DFT results

[PBEsol] Ge1 S2 Se2 Sn1, two-dimensional structure, uniaxially strained by +2% along a shortest lattice vector, transverse dimensions unchanged: electron affinity = 5.69 eV
[PBEsol] Br2 Ni1, two-dimensional structure: electron affinity = 5.13 eV
[HSE06] Ge2 S5 Sb1 Sc1, two-dimensional structure, biaxial in-plane strain ε = +2% (remark: doubtful): electron affinity = 5.60 eV
[PBE] S3 Sb4 Se3, two-dimensional structure, biaxial in-plane strain ε = -1% (remark: doubtful): electron affinity = 4.45 eV